Calculated properties

CsTiTeSe [No. 9]
functional: DFT-HSE06
calculated band gap: 1.89 eV

HfRuSi [No. 62], (0 1 0) surface plane, 4.0 Å thick film
functional: DFT-HSE06
density of states within about 0.2 eV of the Fermi level: 0.711 states/eV per atom

Hf$_{2}$V$_{2}$S$_{4}$Te$_{3}$Se, 2D sheet
functional: DFT-r2SCAN
mean distance to the nearest neighbour: 2.529 Å
height between the outermost atoms: 3.843 Å
lattice constant a: 7.165 Å
lattice constant b: 12.52 Å
mean distance from Te to its 3 nearest neighbours: 2.841 Å
mean distance from Se to its 3 nearest neighbours: 2.593 Å

Zn$_{4}$CdS$_{4}$Se [No. 82]
functional: SevenNet-0+D3(BJ) (machine-learned potential)
volume: 21.1 Å³/atom